Calculated properties

monoclinic Ga2O3, Mn substitutional on Ga (Mn_Ga), charge +1, spin 3/2, on the Ga site with 6 O at a mean 2.00 Å, about Cs symmetry, nucleus: Mn with 6 O at 1.87 to 1.97 Å, part of the defect and with the most spin by HSE06 (remark: transition-metal guests' couplings missed their lab check; the orbital term is left out, and may be large) → isotropic ⁵⁵Mn hyperfine coupling a -123 MHz, axial ⁵⁵Mn hyperfine coupling b (A∥ = a + 2b) 3.96 MHz
Si, Mn–B defect pair (Mn_i–B_Si), charge 0, spin 2, about Cs symmetry, nucleus: Mn with 1 B at 2.25 Å and 9 Si at 2.41 to 2.81 Å, part of the defect and with the most spin by HSE06 (remark: transition-metal guests' couplings missed their lab check; the orbital term is left out, and may be large) → isotropic ⁵⁵Mn hyperfine coupling a -108 MHz, axial ⁵⁵Mn hyperfine coupling b (A∥ = a + 2b) -11.1 MHz
ZnO, Mn substitutional on Zn (Mn_Zn), charge +2, spin 3/2, about Cs symmetry, nucleus: Mn with 4 O at 1.77 to 1.82 Å, part of the defect and with the most spin by r2SCAN on HSE06 geometries (remark: transition-metal guests' couplings missed their lab check; the orbital term is left out, and may be large) → isotropic ⁵⁵Mn hyperfine coupling a -96.9 MHz, axial ⁵⁵Mn hyperfine coupling b (A∥ = a + 2b) -24.6 MHz
InGaZnO4 (P2/m), Mn substitutional on Ga (Mn_Ga), Ga and Zn ordered in rows, charge +1, spin 3/2, about Cs symmetry, nucleus: Mn with 5 O at 1.78 to 2.02 Å, part of the defect and with the most spin by PBEsol on HSE06 geometries (remark: transition-metal guests' couplings missed their lab check; the orbital term is left out, and may be large) → isotropic ⁵⁵Mn hyperfine coupling a -109 MHz, axial ⁵⁵Mn hyperfine coupling b (A∥ = a + 2b) -10.5 MHz
4H-SiC, Mn substitutional on Si (Mn_Si), 4H polytype, charge +1, spin 1, on the hexagonal site of Si, about C3v symmetry, nucleus: Mn with 4 C at 1.91 to 1.92 Å, part of the defect and with the most spin by r2SCAN on HSE06 geometries (remark: transition-metal guests' couplings missed their lab check; may be spin-contaminated; the orbital term is left out, and may be large) → isotropic ⁵⁵Mn hyperfine coupling a -26.6 MHz, axial ⁵⁵Mn hyperfine coupling b (A∥ = a + 2b) 1.07 MHz